Simulation summary

Cs2(N3)Br (P4/mbm), electrons
functional: r2SCAN + spin-orbit coupling
Seebeck coefficient at 900 K (doping 1e+18 per cm³): -621 μV/K
Seebeck coefficient at 900 K (doping 1e+19 per cm³): -424 μV/K
Seebeck coefficient at 900 K (doping 1e+20 per cm³): -238 μV/K
Seebeck coefficient at 900 K (doping 1e+21 per cm³): -110 μV/K

Ga4As3P (P-43m, cubic), p-type conduction
functional: HSE06 + spin-orbit coupling
Seebeck coefficient at 900 K (doping 1e+18 per cm³): 627 μV/K
Seebeck coefficient at 900 K (doping 1e+19 per cm³): 430 μV/K
Seebeck coefficient at 900 K (doping 1e+20 per cm³): 245 μV/K
Seebeck coefficient at 900 K (doping 1e+21 per cm³): 105 μV/K

Sn5SeS4 (C2/m, monoclinic), n-type carriers
functional: r2SCAN + spin-orbit coupling
remark: The undoped crystal's own electrons and holes change the coefficient by 10 μV/K or more up to 10¹⁹ per cm³ at 300 K, up to 10²⁰ at 600 K and up to 10²⁰ at 900 K, and the second set's often at heavier doping and lower temperature too. Those values hang on the gap, and on giving electrons and holes the same relaxation time. r2SCAN usually makes a gap too narrow. HSE06 gives these bands a gap of 0.13 eV
Seebeck coefficient at 900 K (doping 1e+18 per cm³): -21 μV/K
Seebeck coefficient at 900 K (doping 1e+19 per cm³): -40 μV/K
Seebeck coefficient at 900 K (doping 1e+20 per cm³): -141 μV/K
Seebeck coefficient at 900 K (doping 1e+21 per cm³): -71 μV/K

Cs4KLiGa2F12 (R-3m, rhombohedral), p-type conduction
functional: HSE06 + spin-orbit coupling
remark: The holes are so heavy that they may hop rather than move in bands, which the calculation assumes
Seebeck coefficient at 900 K (doping 1e+18 per cm³): 906 μV/K
Seebeck coefficient at 900 K (doping 1e+19 per cm³): 708 μV/K
Seebeck coefficient at 900 K (doping 1e+20 per cm³): 509 μV/K
Seebeck coefficient at 900 K (doping 1e+21 per cm³): 311 μV/K

Sr4Bi2S (strontium bismuth sulfide) (Cmce, orthorhombic), n-type carriers
functional: HSE06 + spin-orbit coupling
Seebeck coefficient at 900 K (doping 1e+18 per cm³): -344 μV/K
Seebeck coefficient at 900 K (doping 1e+19 per cm³): -196 μV/K
Seebeck coefficient at 900 K (doping 1e+20 per cm³): -99 μV/K

Y2SiO5 (yttrium orthosilicate) (Pnma, orthorhombic), n-type carriers
functional: r2SCAN + spin-orbit coupling
Seebeck coefficient at 900 K (doping 1e+18 per cm³): -767 μV/K
Seebeck coefficient at 900 K (doping 1e+19 per cm³): -569 μV/K
Seebeck coefficient at 900 K (doping 1e+20 per cm³): -374 μV/K
Seebeck coefficient at 900 K (doping 1e+21 per cm³): -191 μV/K

YBiO3 (C2/m), electrons
functional: r2SCAN + spin-orbit coupling
Seebeck coefficient at 900 K (doping 1e+18 per cm³): -696 μV/K
Seebeck coefficient at 900 K (doping 1e+19 per cm³): -498 μV/K
Seebeck coefficient at 900 K (doping 1e+20 per cm³): -303 μV/K
Seebeck coefficient at 900 K (doping 1e+21 per cm³): -132 μV/K

Ru2TiSi (ruthenium titanium silicide) (Fm-3m, cubic), p-type conduction
functional: r2SCAN + spin-orbit coupling
remark: The undoped crystal's own electrons and holes change the coefficient by 10 μV/K or more up to 10¹⁹ per cm³ at 300 K, up to 10¹⁹ at 600 K and up to 10²⁰ at 900 K, and the second set's often at heavier doping and lower temperature too. Those values hang on the gap, and on giving electrons and holes the same relaxation time. HSE06 gives these bands a gap of 0.71 eV
Seebeck coefficient at 900 K (doping 1e+18 per cm³): 42 μV/K
Seebeck coefficient at 900 K (doping 1e+19 per cm³): 62 μV/K
Seebeck coefficient at 900 K (doping 1e+20 per cm³): 138 μV/K

AgCuHgGeS4 (I-4, tetragonal), p-type conduction
functional: r2SCAN + spin-orbit coupling
remark: The undoped crystal's own electrons and holes change the coefficient by 10 μV/K or more up to 10¹⁸ per cm³ at 300 K, up to 10¹⁹ at 600 K and up to 10²⁰ at 900 K, and the second set's often at heavier doping and lower temperature too. Those values, of which some even have their sign reversed, hang on the gap, and on giving electrons and holes the same relaxation time. r2SCAN usually makes a gap too narrow. HSE06 gives these bands a gap of 1.03 eV
Seebeck coefficient at 900 K (doping 1e+18 per cm³): -110 μV/K
Seebeck coefficient at 900 K (doping 1e+19 per cm³): -22 μV/K
Seebeck coefficient at 900 K (doping 1e+20 per cm³): 326 μV/K
Seebeck coefficient at 900 K (doping 1e+21 per cm³): 188 μV/K

NaGaCl4 (P212121), holes
functional: r2SCAN + spin-orbit coupling
remark: The holes are so heavy that they may hop rather than move in bands, which the calculation assumes
Seebeck coefficient at 900 K (doping 1e+18 per cm³): 848 μV/K
Seebeck coefficient at 900 K (doping 1e+19 per cm³): 649 μV/K
Seebeck coefficient at 900 K (doping 1e+20 per cm³): 451 μV/K
Seebeck coefficient at 900 K (doping 1e+21 per cm³): 253 μV/K

HfSe3 (hafnium triselenide) (P21/m, monoclinic), p-type conduction
functional: r2SCAN + spin-orbit coupling
remark: The undoped crystal's own electrons and holes change the coefficient by 10 μV/K or more up to 10¹⁹ per cm³ at 600 K and up to 10²⁰ at 900 K, and the second set's often at heavier doping and lower temperature too. Those values, of which some even have their sign reversed, hang on the gap, and on giving electrons and holes the same relaxation time. r2SCAN usually makes a gap too narrow. HSE06 gives these bands a gap of 0.79 eV
Seebeck coefficient at 900 K (doping 1e+18 per cm³): -200 μV/K
Seebeck coefficient at 900 K (doping 1e+19 per cm³): -113 μV/K
Seebeck coefficient at 900 K (doping 1e+20 per cm³): 218 μV/K
Seebeck coefficient at 900 K (doping 1e+21 per cm³): 111 μV/K

LBO (lithium triborate), p-type conduction
functional: HSE06 + spin-orbit coupling
remark: The holes are so heavy that they may hop rather than move in bands, which the calculation assumes
Seebeck coefficient at 900 K (doping 1e+18 per cm³): 798 μV/K
Seebeck coefficient at 900 K (doping 1e+19 per cm³): 600 μV/K
Seebeck coefficient at 900 K (doping 1e+20 per cm³): 402 μV/K
Seebeck coefficient at 900 K (doping 1e+21 per cm³): 203 μV/K

CuAlSnSe4 (copper aluminum tin selenide) (I-4, tetragonal), p-type conduction
functional: HSE06 + spin-orbit coupling
Seebeck coefficient at 900 K (doping 1e+18 per cm³): 723 μV/K
Seebeck coefficient at 900 K (doping 1e+19 per cm³): 525 μV/K
Seebeck coefficient at 900 K (doping 1e+20 per cm³): 332 μV/K
Seebeck coefficient at 900 K (doping 1e+21 per cm³): 164 μV/K

MgInGaSe4 (magnesium indium gallium selenide) (I-4, tetragonal), p-type conduction
functional: HSE06 + spin-orbit coupling
Seebeck coefficient at 900 K (doping 1e+18 per cm³): 753 μV/K
Seebeck coefficient at 900 K (doping 1e+19 per cm³): 555 μV/K
Seebeck coefficient at 900 K (doping 1e+20 per cm³): 358 μV/K
Seebeck coefficient at 900 K (doping 1e+21 per cm³): 175 μV/K

La2Ti2O7 (lanthanum dititanate) (P21, monoclinic), n-type carriers
functional: HSE06 + spin-orbit coupling
Seebeck coefficient at 900 K (doping 1e+18 per cm³): -709 μV/K
Seebeck coefficient at 900 K (doping 1e+19 per cm³): -511 μV/K
Seebeck coefficient at 900 K (doping 1e+20 per cm³): -314 μV/K
Seebeck coefficient at 900 K (doping 1e+21 per cm³): -131 μV/K

Zn2SeS (P3m1, trigonal), p-type conduction
functional: HSE06 + spin-orbit coupling
Seebeck coefficient at 900 K (doping 1e+18 per cm³): 640 μV/K
Seebeck coefficient at 900 K (doping 1e+19 per cm³): 444 μV/K
Seebeck coefficient at 900 K (doping 1e+20 per cm³): 259 μV/K
Seebeck coefficient at 900 K (doping 1e+21 per cm³): 116 μV/K

SrYCuTeS2 (Cmcm, orthorhombic), p-type conduction
functional: r2SCAN + spin-orbit coupling
remark: The undoped crystal's own electrons and holes change the coefficient by 10 μV/K or more up to 10¹⁸ per cm³ at 900 K, and the second set's often at heavier doping and lower temperature too. Those values hang on the gap, and on giving electrons and holes the same relaxation time. r2SCAN usually makes a gap too narrow. HSE06 gives these bands a gap of 1.42 eV
Seebeck coefficient at 900 K (doping 1e+18 per cm³): 523 μV/K
Seebeck coefficient at 900 K (doping 1e+19 per cm³): 432 μV/K
Seebeck coefficient at 900 K (doping 1e+20 per cm³): 236 μV/K
Seebeck coefficient at 900 K (doping 1e+21 per cm³): 72 μV/K

CuNbN2 (R-3m), holes
functional: HSE06 + spin-orbit coupling
Seebeck coefficient at 900 K (doping 1e+18 per cm³): 643 μV/K
Seebeck coefficient at 900 K (doping 1e+19 per cm³): 460 μV/K
Seebeck coefficient at 900 K (doping 1e+20 per cm³): 292 μV/K
Seebeck coefficient at 900 K (doping 1e+21 per cm³): 182 μV/K

Ca2Ta2O7 (calcium pyrotantalate) (Cmc21, orthorhombic), p-type conduction
functional: r2SCAN + spin-orbit coupling
Seebeck coefficient at 900 K (doping 1e+18 per cm³): 812 μV/K
Seebeck coefficient at 900 K (doping 1e+19 per cm³): 614 μV/K
Seebeck coefficient at 900 K (doping 1e+20 per cm³): 416 μV/K
Seebeck coefficient at 900 K (doping 1e+21 per cm³): 223 μV/K

AgCdGaTe3 (silver cadmium gallium telluride) (Cm, monoclinic), p-type conduction
functional: r2SCAN + spin-orbit coupling
remark: The undoped crystal's own electrons and holes change the coefficient by 10 μV/K or more up to 10¹⁹ per cm³ at 600 K and up to 10¹⁹ at 900 K, and the second set's often at heavier doping and lower temperature too. Those values, of which some even have their sign reversed, hang on the gap, and on giving electrons and holes the same relaxation time. r2SCAN usually makes a gap too narrow. HSE06 gives these bands a gap of 0.61 eV
Seebeck coefficient at 900 K (doping 1e+18 per cm³): -81 μV/K
Seebeck coefficient at 900 K (doping 1e+19 per cm³): 124 μV/K
Seebeck coefficient at 900 K (doping 1e+20 per cm³): 217 μV/K
Seebeck coefficient at 900 K (doping 1e+21 per cm³): 71 μV/K

CaRh2Si2 (calcium rhodium silicide) (I4/mmm, tetragonal), n-type carriers
functional: HSE06 + spin-orbit coupling
Seebeck coefficient at 900 K (doping 1e+18 per cm³): 3 μV/K
Seebeck coefficient at 900 K (doping 1e+19 per cm³): 3 μV/K
Seebeck coefficient at 900 K (doping 1e+20 per cm³): 3 μV/K
Seebeck coefficient at 900 K (doping 1e+21 per cm³): 4 μV/K

Li5GaS4 (lithium gallium sulfide) (P21/m, monoclinic), n-type carriers
functional: HSE06 + spin-orbit coupling
Seebeck coefficient at 900 K (doping 1e+18 per cm³): -593 μV/K
Seebeck coefficient at 900 K (doping 1e+19 per cm³): -396 μV/K
Seebeck coefficient at 900 K (doping 1e+20 per cm³): -215 μV/K
Seebeck coefficient at 900 K (doping 1e+21 per cm³): -92 μV/K

NiAs-type MgTe (P63/mmc), electrons
functional: r2SCAN + spin-orbit coupling
Seebeck coefficient at 900 K (doping 1e+18 per cm³): -540 μV/K
Seebeck coefficient at 900 K (doping 1e+19 per cm³): -345 μV/K
Seebeck coefficient at 900 K (doping 1e+20 per cm³): -161 μV/K

Ruddlesden–Popper Cs2SnI2Cl2 (I4/mmm), electrons
functional: HSE06 + spin-orbit coupling
Seebeck coefficient at 900 K (doping 1e+18 per cm³): -558 μV/K
Seebeck coefficient at 900 K (doping 1e+19 per cm³): -361 μV/K
Seebeck coefficient at 900 K (doping 1e+20 per cm³): -178 μV/K
Seebeck coefficient at 900 K (doping 1e+21 per cm³): -77 μV/K

Ba2Ag2SbP (P-6m2, hexagonal), n-type carriers
functional: HSE06 + spin-orbit coupling
Seebeck coefficient at 900 K (doping 1e+18 per cm³): 30 μV/K
Seebeck coefficient at 900 K (doping 1e+19 per cm³): -212 μV/K
Seebeck coefficient at 900 K (doping 1e+20 per cm³): -308 μV/K
Seebeck coefficient at 900 K (doping 1e+21 per cm³): -153 μV/K

PtIn6Si2O9 (Fm-3m, cubic), p-type conduction
functional: HSE06 + spin-orbit coupling
Seebeck coefficient at 900 K (doping 1e+18 per cm³): 808 μV/K
Seebeck coefficient at 900 K (doping 1e+19 per cm³): 609 μV/K
Seebeck coefficient at 900 K (doping 1e+20 per cm³): 411 μV/K
Seebeck coefficient at 900 K (doping 1e+21 per cm³): 211 μV/K

In5S5Br (Pmn21, orthorhombic), n-type carriers
functional: HSE06 + spin-orbit coupling
Seebeck coefficient at 900 K (doping 1e+18 per cm³): -638 μV/K
Seebeck coefficient at 900 K (doping 1e+19 per cm³): -440 μV/K
Seebeck coefficient at 900 K (doping 1e+20 per cm³): -244 μV/K
Seebeck coefficient at 900 K (doping 1e+21 per cm³): -76 μV/K

C6H5O3PSn (tin(II) phenylphosphonate) (Cc, monoclinic), p-type conduction
functional: r2SCAN + spin-orbit coupling
remark: The holes are so heavy that they may hop rather than move in bands, which the calculation assumes
Seebeck coefficient at 900 K (doping 1e+18 per cm³): 801 μV/K
Seebeck coefficient at 900 K (doping 1e+19 per cm³): 603 μV/K
Seebeck coefficient at 900 K (doping 1e+20 per cm³): 404 μV/K
Seebeck coefficient at 900 K (doping 1e+21 per cm³): 203 μV/K

Ta2O5 (tantalum pentoxide) (Pmmn, orthorhombic), p-type conduction
functional: r2SCAN + spin-orbit coupling
Seebeck coefficient at 900 K (doping 1e+18 per cm³): 802 μV/K
Seebeck coefficient at 900 K (doping 1e+19 per cm³): 604 μV/K
Seebeck coefficient at 900 K (doping 1e+20 per cm³): 406 μV/K
Seebeck coefficient at 900 K (doping 1e+21 per cm³): 215 μV/K

Ca2BiO2(AsO4) (Cmc21, orthorhombic), n-type carriers
functional: HSE06 + spin-orbit coupling
Seebeck coefficient at 900 K (doping 1e+18 per cm³): -683 μV/K
Seebeck coefficient at 900 K (doping 1e+19 per cm³): -485 μV/K
Seebeck coefficient at 900 K (doping 1e+20 per cm³): -287 μV/K
Seebeck coefficient at 900 K (doping 1e+21 per cm³): -91 μV/K

RaF2 (radium fluoride) (Fm-3m, cubic), p-type conduction
functional: r2SCAN + spin-orbit coupling
remark: The holes are so heavy that they may hop rather than move in bands, which the calculation assumes
Seebeck coefficient at 900 K (doping 1e+18 per cm³): 913 μV/K
Seebeck coefficient at 900 K (doping 1e+19 per cm³): 715 μV/K
Seebeck coefficient at 900 K (doping 1e+20 per cm³): 516 μV/K
Seebeck coefficient at 900 K (doping 1e+21 per cm³): 318 μV/K

Te2SeO7 (Pmn21, orthorhombic), p-type conduction
functional: r2SCAN + spin-orbit coupling
Seebeck coefficient at 900 K (doping 1e+18 per cm³): 707 μV/K
Seebeck coefficient at 900 K (doping 1e+19 per cm³): 509 μV/K
Seebeck coefficient at 900 K (doping 1e+20 per cm³): 312 μV/K
Seebeck coefficient at 900 K (doping 1e+21 per cm³): 123 μV/K